First-principles data

Within GGA-PBEsol, V3PO7 (R3m) is found to have an elastic stiffness constant C44 of 72.72 GPa, a largest local magnetic moment (spin contribution) of 1.577 μB, a VRH Poisson's ratio of 0.380, a polycrystalline longitudinal elastic wave velocity vl of 7.466 km s⁻¹, a transverse elastic wave velocity in the polycrystal of 3.282 km s⁻¹ and a Debye temperature derived from elastic moduli of 488.8 K.

Within GGA-PBEsol, PdPtAs4 (P2_1/c) is found to have a density of states within about 0.4 eV of the Fermi energy of 0.146 states/eV per atom.

Within SG4, a neutral indium monovacancy in FrTl2In (P2_1/m) (periodic cell with 32 atoms) is found to have a density of states within about 0.4 eV of the Fermi energy of 0.508 states/eV per atom.

MgY2Ag (Fm-3m) was studied in GGA-PBEsol, where its density of states within about 0.4 eV of the Fermi energy equals 1.056 states/eV per atom.

A thin (100)-oriented layer of ordered W0.75Mo0.25C (thickness ≈ 7 Å, indexed as {11-20} in the underlying hexagonal cell, Nb substituted for the outermost Mo) was studied in LDA, where its E_vac − EF equals 4.30 eV.

The (001) surface plane of CoPt2 (I4_1/amd) (5.7 Å thick film) was studied in r2SCAN+rVV10, where its magnetic moment per atom equals 1.01 μB/atom.

Antimony substituting for selenium in 1T-VSe2 (1 out of 18) was studied in rVV10, where its lattice constant a equals 3.419 Å, its c lattice constant equals 6.196 Å, its mean distance between the dopant and its 3 nearest neighbours equals 2.831 Å and its relative change in mean atomic volume equals 0.466 %.

A neutral interstitial fluorine atom in Ge15C (P1) (periodic cell with 32 atoms) was studied in LDA, where its density of states within about 0.4 eV of the Fermi energy equals 0.146 states/eV per atom.